Simulation summary

- TiSiC₂ in P6₃mc, #186: GGA-PBEsol lattice parameter along the a axis 3.222 Å, unit-cell parameter c 10.28 Å
- YScN₂(1 1 0) slab in P4/mmm, #123, 21.3 Å slab: GGA-PBEsol (remark: doubtful: it includes the strain energy of another functional's geometry) surface energy γ 1.07 J m⁻²
- InGa₂N₃ in P3m1, #156, substitutional Ge on the Ga site (Ge_{Ga}) (site 2 of 4), 1 out of 12: GGA-PBEsol lattice parameter along the a axis 3.296 Å, unit-cell parameter c 16.32 Å, average of the 4 shortest interatomic distances from the doping site 1.923 Å, ΔV_atom/V_atom 0.786 %
- MgCd₂ZnTe₄ in I4̄, #82: PET-OMat-S (machine-learned potential) elastic stiffness constant C44 20.49 GPa, Poisson's ratio from the Hill-averaged bulk and shear moduli 0.319